First-principles data

## Mn8V3CrIr4 [Pm-3m], on the lattice of Ti8V3CrIr4
r²SCAN results
remark: doubtful
density of states within about 0.4 eV of the Fermi level: 0.836 states/eV per atom
spin polarisation near the Fermi level: 10.49 %
largest spin moment on one atom: 3.628 μB

## tetragonal Mo3Al2 [P4/mbm]
PBEsol results
volume: 15.0 Å³/atom

## tetragonal Ga4P3Bi [I-42m]
PBEsol results
bulk modulus: 70 GPa

## orthorhombic ScPO4 [Cmcm]
SCAN results
calculated smallest direct gap: 4.179 eV

## tetragonal Ni7CuN2 [P4/mmm]
r2SCAN+SOC results
density of states within about 0.2 eV of the Fermi level: 0.949 states/eV per atom
largest spin moment on one atom: 1.057 μB
largest orbital moment on one atom, in size: 0.084 μB

## rhombohedral CoPd2PtTe6 [R-3], at 1 GPa
r²SCAN results
change in volume: -1.342 %

## tetragonal K2NaZnF6 [I4/m]
LDA results
calculated band gap: 0.00 eV

## La2Pt8NiPd [P6/mmm], +1% biaxial strain in the (10-10) plane
HSEsol results
calculated band gap: 0.00 eV

## delafossite ScCuO2 [R-3m]
AM05 results
remark: doubtful
hole mass (harmonic mean over directions): 0.938 m_e

## C7H5P [Pc], +0.5% uniaxial strain along [010]
HSE06+D3 results
volume: 12.5 Å³/atom

## trigonal In2GaAlN4 [P3m1]
PBEsol results
elastic Debye temperature: 486.1 K

## tetragonal CuGa2AsS2 [I-4m2]
PET-MAD-S 1.6 (machine-learned potential) results
lowest optical phonon at the zone centre (negative if imaginary): 72.61 cm⁻¹

## tetragonal ZrNbPt2Pd4 [P4/mmm]
TM results
remark: doubtful: it includes the strain energy of another functional's geometry
formation energy: -0.63 eV/atom

## triclinic HfZr2PtSe8 [P1]
PET-OMat-S+D3(BJ) (machine-learned potential) results
formation energy: -1.05 eV/atom

## V2Ti2O7 [Fd-3m]
PBEsol results
magnetic moment: 0.35 μB/atom

## monoclinic Zn2Pb2As3P [C2]
HSE06 results
remark: doubtful: it includes the strain energy of another functional's geometry
formation energy: -0.09 eV/atom